Calculations on the reaction MoHCp(CO)3* → MoH(CO)3* + (Cp)* on Mo(110) precovered with 11.4 O per nm² (1.75 nm² cell) with rev-vdW-DF2 (remark: this method missed its lab check on clean surfaces' barriers; the layer has a lower arrangement that the search missed; the barrier may be far too high, as the path may not begin at the reactant's lowest pose; the layer rearranges into a higher form than its reference, and a lower one may exist; DFT didn't follow the whole path) yield a saddle-point energy with respect to the gaseous reactant of 1.31 eV.
Calculations on HCOOH* dissociation to COOH* + H* on CO/Ru(10-15) with 8.9 CO species/nm² (1.35 nm² cell) with rev-vdW-DF2 (remark: this method missed its lab check on clean surfaces' barriers; the barrier may be too high, as the path starts above the reactants' lowest state; the layer rearranges into a higher form than its reference, and a lower one may exist; the search may have missed a lower arrangement of the layer; any barrier to entering the layer is left out) yield a saddle-point energy with respect to the gaseous reactant of -0.35 eV.